Calculated properties

beta-Si3N4 (P63/m), C_N-B_Si complex, N sublattice position coordinated by 3 Si atoms, mean separation 1.73 Å, total spin magnetization 1 μB (charge state +1), 0 μB (charge state 0); DD-r2SCAN + one-dimensional multiphonon theory with HSE06 coupling (remark: from an extrapolated curve; such values missed their lab check badly, and real capture can be far faster); hole capture cross-section σp at 300 K via direct multiphonon emission, defect charge q = 0 before capture: 2.1e-16 cm²
reaction W(C6H6)* + O* → W* + cyclo[CH(O)CHCHCHCHCH]* on W(110); harmonic transition-state theory on RPBE//rev-vdW-DF2 (remark: an adsorbate's ring lies on the surface, and has nearly left its metal; the barrier may be far too high, as the path may not begin at the reactant's lowest pose; only an estimate, as no saddle converged); common logarithm of the rate constant of the forward reaction in s⁻¹ per site, at 200 °C and unit coverages: -14.2; common logarithm of the rate constant of the forward reaction in s⁻¹ per site, at 300 °C and unit coverages: -9.5; common logarithm of the rate constant of the forward reaction in s⁻¹ per site, at 400 °C and unit coverages: -6.2
amorphous In-Ga-Zn-O (In:Ga:Zn = 1:3:2), hydroxyl's O at interstitial H (charge +1); r2SCAN ΔSCF (remark: a learned potential made the glass; without the cell's charged background, about 0.2 eV higher per unit of positive charge; some sites include a lasting rearrangement of the glass); O 1s XPS binding energy shift from the oxygen average of the defect-free film, mean of the 6 sites coordinated to 1 In and 1 Ga: 1.38 eV; average O 1s chemical shift for oxygen bonded to 1 In, 1 Ga and 1 Zn (4 sites, relative to the mean oxygen binding energy in the defect-free film): 1.60 eV; O 1s XPS binding energy shift from the oxygen average of the defect-free film, mean of the 3 sites coordinated to 1 In and 1 Zn: 0.85 eV; O 1s XPS binding energy shift from the oxygen average of the defect-free film, mean of the 5 sites coordinated to 1 In and 2 Zn: 1.38 eV
rhombohedral TiZrPb2O6 (R3m), Fe_Ti center; DD-RSH-CAM (remark: less sure for a partly filled d or f shell; a charge may not be stable; this method missed its lab check); (0/1+) donor level above the valence band: 0.37 eV; (0/1+) donor level below the conduction band: 4.04 eV; (1-/0) acceptor level above the valence band: 0.42 eV; (1-/0) acceptor level below the conduction band: 3.99 eV
polar orthorhombic HfO2 (space group Pca2_1) with 6.25% of the cations replaced by Mg and 6.25% by Mo, fully relaxed (zero stress), one Hf28Mg2Mo2O64 SQS realization, single ferroelectric domain, Voigt axes 1 ∥ long lattice vector and 3 ∥ P counted from fluorite; DFT-LDA (remark: not checked against measurements); d33: -2.6 pm/V; d31: -3.1 pm/V; d32: -1.6 pm/V; d15: -2.6 pm/V; d24: 8.6 pm/V; substrate-clamped piezoelectric response d33,f along c: -4.02 pm/V
cubic Al3InAs4 (P-43m), Ca_Al center, chemically ordered alloy; r2SCAN with HSE06 band edges + a polaron self-interaction correction (remark: not converged with the cell's size; may be too deep; this method missed its lab check); (1-/0) acceptor level above the valence band: 0.38 eV; (1-/0) acceptor level below the conduction band: 1.77 eV
Ge at the symmetric [1-100] tilt grain boundary with (11-24) boundary plane in hcp Ru, Γ = 1/0.65 atoms/nm²; DFT (PBEsol) (remark: only its sign in r2SCAN was checked against measurements); change in ideal work of separation per segregant atom, Rice-Wang thermodynamic model, segregant at its most favourable site on either fracture surface (negative if embrittling): -1.68 eV
first transition state in the aqueous cleavage of the Si-C bond of SiF3-C6H5 (a cluster model of a low-k film, as made or after a plasma) by HF, 3 further explicit waters, etchant at 1 mol/L, associative path; at this point: Si-F forms and H transfer; ωB97M-V/SMD//B3LYP-D4; bond order (Wiberg) of the Si–C linkage to the departing fragment: 0.78; intrinsic atomic orbital partial charge on the central silicon atom: 1.98 e; leaving-carbon IAO charge: -0.46 e; forming-bond Si–F Wiberg index: 0.16
[Ba(H2O)9]²⁺ + NO3⁻ = [Ba(NO3)(H2O)8]⁺ + H2O (aqueous), ligand, in any protonation state: nitrate; ωB97M-V/SMD//B3LYP-D4 with no outer waters (remark: this method missed its lab check; the method's mean absolute error on like measurements is 9.3 log units); log10 of the complex formation constant at 25 °C: 1.0; standard molar Gibbs energy of reaction at 25 °C: -5.7 kJ mol⁻¹
acetylacetonate transfer from adsorbed Al(acac) to the Pt(111) surface to leave a bare Al adatom, acac: acetylacetonate; rev-vdW-DF2; stretched Al-O bond length in the TS geometry (bond breaking): 2.58 Å; ν_imag of the transition state (magnitude, slab frozen): 125 cm^-1; Q_ads^TS (Bader, net): 1.15 e; ZPE(TS) − ZPE(reactant state): -0.08 eV
SnSSe (Se-Sn-S from the bottom) on GaSe bilayer with the GaSe layer on AbbA and the SnSSe layer on AcB sites, stacking listed bottom to top, anions in uppercase, layers strained to a common in-plane lattice constant; HSE06-D3(BJ) on r2SCAN+rVV10 geometries (remark: not checked against measurements; sensitive to the layer spacing, which this method didn't relax); sliding energy relative to the AbbA BaC registry: 110.52 meV per unit cell
CH3CH2OH* → CH2CH2OH* + H* on Ir(111) precovered with 7.8 Cl/nm², lateral cell area: 1.03 nm²; harmonic transition-state theory on RPBE//rev-vdW-DF2 (remark: the barrier may be too high, as the path starts above the reactants' lowest state; the search may have missed a lower arrangement of the layer); log10 of the reactive sticking coefficient at 300 °C, neglecting site blocking by the layer: -25.8
polar orthorhombic (Pca21) ZrO2 with Al on 3.12% of the cation sites and Cl on 1.56% of the anion sites, fully relaxed (zero stress), one Zr31AlO63Cl SQS realization, single ferroelectric domain, Voigt axes 1 ∥ long lattice vector and 3 ∥ P counted from fluorite; hybrid DFT (HSE06) (remark: not checked against measurements); d33: -2.1 pm/V; d31: -6.9 pm/V; d32: -2.5 pm/V; d15: -6.6 pm/V; d24: 6.3 pm/V; substrate-clamped piezoelectric response d33,f along c: -4.32 pm/V
monolayer NbOBr2 in the NbOI2 structure, -1% equibiaxial strain, relaxation seeded with a polar structure; HSE06 on r2SCAN+rVV10 geometries (remark: not checked against measurements); valence band maximum relative to the vacuum above (at X): -6.480 eV; CBM energy at the Y point referenced to the top-surface vacuum level: -4.689 eV
the reactant complex of the gas-phase insertion Pt(MeCp)(CH3)3 + SiHCl → Pt(SiHClCH3)(MeCp)(CH3)2, singlet; ωB97M-V//ωB97X-D3(BJ) (remark: not checked against measurements); relative enthalpy ΔH at 298 K (isolated reactants taken as zero): -25.4 kJ mol⁻¹
near-interface V_O, SiO2 on Si-strained Si0.75Ge0.25(001), 0.1 Å into the amorphous SiO2 from interface 1, total charge +1, reaction: Si-H-Si → Si-Si + H on a nearby anion; hybrid DFT (HSE06) (remark: one path at one site in one model; more than one step, with one saddle converged; not checked against measurements); activation energy of the forward reaction: 1.86 eV; reverse barrier: 1.13 eV
short-circuited TaC(111)/Ga0.67Sc0.33N(0001)/TaC(111) capacitor with a wurtzite film and Ta-terminated electrodes, thickness: 8 cation planes, alloy ordering: zigzag chains of the minority cation, electrodes: B1 TaC strained to the film, model: abrupt, single-domain, interface: the one P points to; r2SCAN+rVV10 (remark: not checked against measurements); interfacial N–Ta contact density (N in the film, Ta in the electrode): 10.6 per nm²; smallest interatomic separation between film-side N and electrode-side Ta: 2.61 Å; average N–Ta contact length (N in the film, Ta in the electrode): 2.73 Å; interfacial Ga–Ta contact density (Ga in the film, Ta in the electrode): 21.1 per nm²; smallest interatomic separation between film-side Ga and electrode-side Ta: 2.79 Å; average Ga–Ta contact length (Ga in the film, Ta in the electrode): 2.81 Å
T-phase (P4mm) PbZr0.5Ti0.5O3 (001) layer between two grounded Rh (001) contacts, 16 cation planes thick, ending in (Zr,Ti)O2 below and PbO above, ordered alloy, fcc Rh strained to fit the film, single domain, polarized away from the top interface, at the interface that the polarization points toward; r2SCAN+rVV10 (remark: not checked against measurements; the electrode is strained by up to 6.0%; an interface reacted); distance along the interface normal from the film's last cations to the 1st electrode layer: 2.32 Å; Δz_buckling (first electrode layer): 0.60 Å; Bader charge per unit area of the electrode half nearer the interface: -1.74 e/nm²; ⟨q_Bader⟩ of the film's outermost O atoms: -1.25 e; maximum height of the film's O atoms above its outermost cation plane: -0.13 Å
SiF adsorbed on Si-terminated tetragonal WSi2(112) precovered with 12.1 O per nm², 1.24 nm² cell; rev-vdW-DF2 (remark: this method missed its lab check on clean surfaces; the surface itself rearranges; the layer rearranges into a higher form than its reference, and a lower one may exist; an adsorbed state may be short-lived; may include a further rebuilding of the surface); formation energy w.r.t. HF(g) + SiH4(g) + H2(g): -0.71 eV; adsorption energy relative to that on the clean surface (positive = destabilized): 0.58 eV
amorphous In-Ga-Zn-O (In:Ga:Zn = 10:1:1), In atom (bonded to 6 O; 3.01 Å from the defect) at interstitial H (charge -1; as H on metal; nearest metals In at 1.8 Å, In at 2.6 Å, In at 2.9 Å, In at 3.0 Å and In at 3.1 Å); LAK on r2SCAN geometries (remark: such values missed their lab check, which had only other elements; a learned potential made the glass; the structure isn't a minimum in HSE06; usually not the lowest form at this charge); ¹¹⁵In C_Q: 221 MHz
amorphous In-Ga-Zn oxide (In:Ga:Zn = 2:1:3), O atom (bonded to 4 Zn; 3.62 Å from the defect) at interstitial H (charge -1; as a hydroxyl; nearest metals Zn at 2.1 Å, Zn at 2.3 Å, Zn at 2.4 Å, In at 2.5 Å and In at 2.7 Å); HSE06 on r2SCAN geometries (remark: such values missed their lab check; a learned potential made the glass; the structure isn't a minimum in HSE06; metals trap two of the electrons, and in HSE06 such forms are almost never as stable as charge +1; includes a lasting rearrangement of the glass); ¹⁷O quadrupolar coupling constant C_Q: 3.10 MHz
theta-Al2O3, Va_Al-Mg_Al complex, charge -1, spin 3/2, on the Al site with 4 O at a mean 1.77 Å and the Al site with 6 O at a mean 1.93 Å, about Cs symmetry, nucleus: Al with 6 O at 1.82 to 1.95 Å, 4.78 Å from the atom with the most spin, mean of 2 alike; PBEsol on HSE06 geometries (remark: the ground state is unsure; the isotropic part lacks core polarization); a_iso(²⁷Al): -7.72 MHz; axial part b of the aluminum-27 hyperfine interaction (A∥ = A_iso + 2b): 0.34 MHz
acid dissociation [Sb(C6H6O7)(OH)(H2O)] ⇌ [Sb(C6H4O7)(H2O)2]⁻ + H⁺ in water, ligand, in any protonation state: citrate; PBE0-D3(BJ)/SMD//B3LYP-D4 with 12 explicit outer waters (remark: the same calculation in ωB97M-V/SMD missed its lab check; the method's mean absolute error on like measurements is 2.2 log units); dissociation constant (pKa, 25 °C): 4.1
gas-phase reaction of Rh(C2H4)2(acac) with CH3CH2I to give Rh(C2H4)2(C2H5)(acac)I, acac: acetylacetonate; transition-state theory with Eckart tunneling on PW6B95-D3(BJ)//ωB97X-D3(BJ) (remark: the same calculation in ωB97M-V missed its lab check on rates; may be far slower at low pressure; backside and radical paths weren't searched); log₁₀[k∞(100 °C)/(cm³ molec⁻¹ s⁻¹)]: -33.9; log₁₀[k∞(200 °C)/(cm³ molec⁻¹ s⁻¹)]: -29.9; log₁₀[k∞(300 °C)/(cm³ molec⁻¹ s⁻¹)]: -27.3; log₁₀[k∞(400 °C)/(cm³ molec⁻¹ s⁻¹)]: -25.5
interstitial H near Si3N4 on polar GaN faces, depth 3.7 Å in GaN from interface 1 between Ga-face (0001) GaN and Si3N4, coordinated by 1 N at q = +1, by 2 Ga at q = -1; hybrid DFT (HSE06) (remark: one site in one model; one charge is only metastable; the H stays a proton, with its electrons on the stack's own atoms; this method missed its lab check; includes rebonding); vertical transition level relative to the valence band maximum of GaN, q = 0 → +1: 2.27 eV; relaxation energy after the vertical transition from charge 0 to +1: 1.00 eV; mass-weighted displacement ΔQ between charge states +1 and 0: 2.6 amu^½ Å
β-Ga2O3 (C2/m), Ca on Ga's site, charge 0, spin 1/2, on the Ga site with 6 O at a mean 2.00 Å, about C1 symmetry, nucleus: Ga with 6 O at 1.94 to 2.07 Å, 2.07 Å from the atom with the most spin; hybrid DFT (HSE06) (remark: the isotropic part lacks core polarization); ⁶⁹Ga A-tensor eigenvalue of least magnitude: -43.2 MHz; ⁶⁹Ga principal hyperfine coupling constant (second largest in magnitude): -43.9 MHz; largest-magnitude principal value of the ⁶⁹Ga hyperfine tensor: -45.1 MHz
abstraction reaction Ga(C2H5)3 + CH3 → Ga(C2H4)(C2H5)2 + CH4 in the gas phase; r2SCAN-D4//ωB97X-D3(BJ); reaction enthalpy ΔHr (298 K): -65.9 kJ mol⁻¹
m-ZrO2, Ga_Zr-C_O complex, charge 0, spin 1/2, on the O site with 3 Zr at a mean 2.09 Å, about C1 symmetry, nucleus: Zr with 7 O at 2.05 to 2.30 Å and 1 C at 2.76 Å, 2.76 Å from the atom with the most spin; hybrid DFT (HSE06) (remark: this charge is never the stable one); ⁹¹Zr quadrupole coupling constant CQ: -28.0 MHz; asymmetry parameter η: 0.45; atomic spin population (Voronoi partitioning): 0.041 electrons; s contribution to the site's PAW-sphere spin magnetisation: 0.001 electrons; Nd↑ − Nd↓ in the atom's PAW sphere: 0.024 electrons; f-orbital spin population in the atom's PAW sphere: 0.001 electrons
wurtzite Al0.86B0.14N(0001) thin-film capacitor with its top and bottom W(111) electrodes shorted together, 8-cation-layer monodomain film, minority cations ordered in zigzag chains, sharp interfaces, bcc W electrodes strained to the film lattice; PBEsol with a finer k-mesh on r2SCAN+rVV10 geometries (remark: the same calculation in HSE06 missed its lab check); n-type SBH (polarization away from the interface): 2.54 eV; φBn at the interface where P points from the film into the electrode: 1.92 eV; hole barrier height for polarization directed away from the interface: 1.84 eV; Φp (P pointing toward the interface): 2.46 eV
the aqueous cleavage of the Si-C bond of SiF3-CH2Cl (a cluster model of a low-k film, as made or after a plasma) by HF2⁻, 3 further explicit waters, etchant at 1 mol/L, associative path; r2SCAN-D4/SMD//B3LYP-D4 (remark: this method missed its lab check; no saddle was found, so a constrained structure stands in for it); free energy of the Si–F bond-forming transition state TS1 relative to the isolated reactants at 25 °C: 26.0 kJ mol⁻¹
substitutional F on the O site in amorphous In-Zn-O (In:Zn = 1:3), O site originally coordinated by two Zn at 1.99 and 2.02 Å and two In at 2.13 and 2.30 Å; hybrid DFT (HSE06) (remark: a learned potential made the glass; not checked against measurements; one site in one model; includes a lasting rearrangement of the glass); energy of reaction of ½F2 with the oxygen vacancy of charge 0 to give a filled site of charge +1 (Fermi level at the bottom of the conduction band, negative if energetically favourable): -4.72 eV; energy of reaction of ½F2 with the oxygen vacancy of charge +2 to give a filled site of charge +1 (Fermi level at the bottom of the conduction band, negative if energetically favourable): -4.45 eV
isolated Rh adatom on the fully condensed, siloxane-capped α-quartz SiO2(0001) surface; HSE06//r2SCAN+rVV10 (remark: the same calculation in r2SCAN+rVV10 missed its lab check on barriers; the adatom is metastable, as it's lower once it enters or rearranges the surface; it may sink or react before it hops; assumes that the spin changes freely along the path; functionals disagree on its spin); lowest hopping diffusion barrier: 0.027 eV; surface migration energy by the hopping mechanism, second easiest direction: 0.066 eV